{"formula": "Ga2Se3", "sg": "P6122", "case": "at 4.5 GPa", "xc": "DFT-PBEsol", "electron effective mass m* [m_0]": 0.35}
{"formula": "zinc-blende indium phosphide", "case": "+2.4% isotropic strain within the (001) plane", "xc": "DFT-r2SCAN", "electron effective mass m* [m_0]": 0.07, "expt.": "unstrained InP (F-43m): electron mass = 0.077 m_e (at Γ)"}
{"formula": "WMoS2Se2", "case": "sheet, +2.25% biaxial strain in its plane", "xc": "DFT-r2SCAN", "electron effective mass m* [m_0]": 0.36}
{"formula": "beta-silicon nitride", "sg": "P6_3/m", "case": "-0.75% isotropic strain within the (10-10) plane", "xc": "WC", "electron effective mass m* [m_0]": 0.50, "expt.": "Si3N4 (amorphous): electron mass = 0.5 m_e (film, approximate value)"}
{"formula": "tungsten trioxide", "sg": "P2_1/c", "xc": "WC", "electron effective mass m* [m_0]": 0.62}
{"formula": "Al2TaNbS8", "sg": "C2", "case": "-3% isotropic strain within the (001) plane", "xc": "RPBE", "electron effective mass m* [m_0]": 0.80}
{"formula": "wurtzite cadmium sulfide", "case": "+2.4% isotropic strain within the (11-20) plane", "xc": "DFT-PBEsol", "electron effective mass m* [m_0]": 0.11, "expt.": "unstrained CdS (P63mc): electron mass = 0.21 m_e (average weighted mass)"}
{"formula": "TaVO5", "sg": "P2/m", "xc": "DFT-PBEsol", "remark": "doubtful", "electron effective mass m* [m_0]": 1.00}
{"formula": "Mg3Cd3S4Se2", "sg": "Cm", "case": "+3.38% shear deformation between [010] and [001]", "xc": "AM05", "remark": "doubtful", "electron effective mass m* [m_0]": 0.26}
{"formula": "Ba2SrTi3O9", "sg": "Cmmm", "case": "at 5 GPa", "xc": "DFT-PBE", "electron effective mass m* [m_0]": 0.56}
{"formula": "Sn2HfTiO6", "sg": "Fm-3m", "xc": "DFT-r2SCAN", "electron effective mass m* [m_0]": 0.26}
{"formula": "Li2TaNbO6", "sg": "Pmm2", "xc": "DFT-PBE", "remark": "doubtful", "electron effective mass m* [m_0]": 0.51}